Simulation summary

## Mg on Ni's site in amorphous Ni50Zr50, mean over sites
DFT-r2SCAN results
remark: not checked against measurements; a learned potential made the glass; only 1 site gave a value; sites were chosen for an easy hop of the host's atom
dopant–vacancy pair binding energy, adjacent Ni vacancy, positive if attractive: 0.26 eV
migration barrier into a neighboring Ni vacancy: 0.25 eV

## Hf on Ni's site in amorphous Ni50Zr50, mean over sites
DFT-r2SCAN results
remark: not checked against measurements; a learned potential made the glass; some hops differ from the host atom's; only 1 site gave a value; sites were chosen for an easy hop of the host's atom
dopant–vacancy pair binding energy, adjacent Ni vacancy, positive if attractive: 0.17 eV

## Be_Ni substitutional defect in amorphous Ni₅₅W₄₅, mean of the per-site values
PBEsol on r²SCAN geometries results
remark: not checked against measurements; a learned potential made the glass; only 2 sites gave a value; sites were chosen for an easy hop of the host's atom
dopant–vacancy pair binding energy, adjacent Ni vacancy, positive if attractive: -0.06 eV
migration barrier into a neighboring Ni vacancy: 1.03 eV